monoclinic HfO2 [P21/c], Nb on Hf's site next to Y on Hf's site, charge +1, spin 1/2, about C1 symmetry, nucleus: Nb with 7 O at 1.88 to 2.24 Å, part of the defect, 3.71 Å from the atom with the most spin | PBEsol on HSE06 geometries (remark: transition-metal guests' couplings missed their lab check) | isotropic HFCC of niobium-93: -3.04 MHz | anisotropic hyperfine constant b of ⁹³Nb (A∥ = a + 2b): 0.19 MHz
alpha-alumina, substitutional Nb impurity at the Al site (Nb<sub>Al</sub>), charge -1, spin 3/2, about C3 symmetry, nucleus: Nb with 6 O at 2.11 to 2.16 Å, part of the defect and with the most spin | r²SCAN on HSE06 geometries (remark: transition-metal guests' couplings missed their lab check; much of the isotropic part may be the PAW potential's error; the PAW potential put a test molecule's isotropic part far off; the orbital term is left out, and may be large; in a test radical the isotropic part was over 25% off the all-electron value) | isotropic HFCC of niobium-93: -271 MHz
monoclinic zirconia [P2<sub>1</sub>/c], Cl–Nb complex (Cl<sub>O</sub>–Nb<sub>Zr</sub>), charge +1, spin 1/2, on the O site with 3 Zr at a mean 2.09 Å, about C1 symmetry, nucleus: Nb with 6 O at 2.03 to 2.20 Å and 1 Cl at 2.37 Å, part of the defect and with the most spin | r²SCAN on HSE06 geometries (remark: transition-metal guests' couplings missed their lab check; much of the isotropic part may be the PAW potential's error; the PAW potential put a test molecule's isotropic part far off; the orbital term is left out, and may be large; in a test radical the isotropic part was over 25% off the all-electron value) | isotropic HFCC of niobium-93: -264 MHz
tetragonal rutile tin dioxide, In–Nb complex (In<sub>Sn</sub>–Nb<sub>Sn</sub>), charge +1, spin 1/2, about Cs symmetry, nucleus: Nb with 6 O at 1.90 to 2.05 Å, part of the defect, 5.02 Å from the atom with the most spin | PBEsol on HSE06 geometries (remark: transition-metal guests' couplings missed their lab check) | isotropic HFCC of niobium-93: -1.12 MHz | anisotropic hyperfine constant b of ⁹³Nb (A∥ = a + 2b): 0.09 MHz